Calculated properties

- B2GaO6Y [#148]: TASK reciprocal of the direction-averaged inverse hole effective mass 2.171 mₑ
- AlCuIrNi [#47]: GGA-PBEsol V/N 12.3 Å^3/atom
- Nb5Pb [#65], under biaxial strain of +0.5% in the (010) plane: r²SCAN maximum first-shell bond length around lead 3.515 Å, perpendicular strain ε⊥ along the (010) normal -0.490 %
- AgAu8 [#139], uniaxially strained by +0.5% along [110]: r²SCAN V/N 17.7 Å^3/atom
- C9H6FNO3Se [#2], lattice parameters set to C9H6FNO3S values: rVV10 (remark: doubtful) electron band mass 6.40 mₑ
- CrPt6Tl [#123]: revTPSS V/N 15.4 Å^3/atom
- SeTeW, atomically thin sheet: GGA-PBEsol (remark: doubtful) conduction band minimum below the vacuum level 3.20 eV
- Cu2NiSn [#123], uniaxially strained by -4.5% along [110]: r²SCAN unit-cell parameter a 3.629 Å, cell parameter along the c axis 4.012 Å, calculated density 9.583 g/cm3, ⟨dNN⟩ 2.500 Å, smallest first-neighbour distance of nickel 2.500 Å, maximum first-shell bond length around nickel 2.705 Å
- Ga4S2SeTe, atomically thin sheet, uniaxially strained by +1.5% along a shortest lattice vector, transverse dimensions unchanged: MS2 electron band mass 0.24 mₑ
- CuPS2 [#160]: MACE-MPA-0 (machine-learned potential) frequency of the lowest Γ-point optical mode (negative values denote imaginary frequencies) -232.2 cm⁻¹
- B2O9S2 [#5], 3 GPa: HSE06+D3 electron band mass 0.60 mₑ
- TiAu3 [Pm-3m]: r²SCAN E_form -0.15 eV atom⁻¹